| Compound | Theory | Remark | 0 K thermochemical threshold energy [eV] |
|---|---|---|---|
| gas-phase ion-pair formation e⁻ + In(NMe3) → In⁻ + NMe3⁺ + e⁻ | PBE0-D3(BJ)//ωB97X-D3(BJ) | not checked against measurements; an atom's spin-orbit lowering may be too small | 7.60 |